First-principles data

r2SCAN+rVV10 gives a gain peak (mostly the symmetric C-H stretch of CH3 bonded to C) in the infrared difference spectrum (after less before, reacting groups only, field normal to the surface, 20 cm-1 line width) of the step N-H* + Si(nPr)Cl3 → N-Si(nPr)Cl2* + HCl on NH₂/NH-terminated β-Si₃N₄(0001) (6.0 NH₂ nm⁻², 6.0 NH nm⁻²) (supercell cross-section 1.5 nm²) (remark: not checked against measurements; the product may have lower forms) an IR intensity increase ΔI per cell, as one line of the same peak height of 8.3 km/mol.

r2SCAN+rVV10 gives a gain peak (mostly the Si-H stretch of SiH3 bonded to O; the higher in wavenumber of 2 such) in the infrared difference spectrum (after less before, reacting groups only, field normal to the surface, 20 cm-1 line width) of the step O-H* + SiH3(NiPr2) → O-SiH3* + HNiPr2 on α-cristobalite SiO₂(101) surface with 4.9 single silanol groups per nm² (supercell cross-section 1.6 nm²) (remark: not checked against measurements; the product may have lower forms) an IR intensity increase ΔI per cell, as one line of the same peak height of 24 km/mol.

r2SCAN+rVV10 gives a gain peak (mostly the antisymmetric Si-H stretch of SiH3 bonded to Si) in the infrared difference spectrum (after less before, reacting groups only, field normal to the surface, 20 cm-1 line width) of the step Si2H6(g) → Si2H5* + H* (at the two atoms of one dimer (bare Si and bare C)) on adsorbate-free Si(001)-(2x1) (supercell cross-section 2.4 nm²) (remark: not checked against measurements; this method's intensities are noisy on Si and Ge, and weak ones by twofold or more; the product may have lower forms) an IR intensity increase ΔI per cell, as one line of the same peak height of 40 km/mol.

r2SCAN+rVV10 gives a gain peak (mostly the antisymmetric C-H stretch of CH3 bonded to N) in the infrared difference spectrum (after less before, reacting groups only, field normal to the surface, 20 cm-1 line width) of the step O-H* + SiMe2(NMe2)2 → O-SiMe2(NMe2)* + HNMe2 on hydroxylated monoclinic HfO₂(-111) with terminal and bridging OH densities of 2.3 and 2.3 nm⁻² respectively (supercell cross-section 1.3 nm²) (remark: not checked against measurements; the product may have lower forms) an IR intensity increase ΔI per cell, as one line of the same peak height of 8.2 km/mol.

r2SCAN+rVV10 gives a gain peak (mostly the Ge-H stretch of GeH bonded to two Ge) in the infrared difference spectrum (after less before, reacting groups only, field normal to the surface, 20 cm-1 line width) of the step GeH3* → GeH* + H2(g) (at the two atoms of one dimer (Ge-GeH3 and Ge-H)) on otherwise H-terminated Ge(001)-2×1 (supercell cross-section 2.6 nm²) (remark: not checked against measurements; this method's intensities are noisy on Si and Ge, and weak ones by twofold or more; the product may have lower forms) an IR intensity increase ΔI per cell, as one line of the same peak height of 13 km/mol.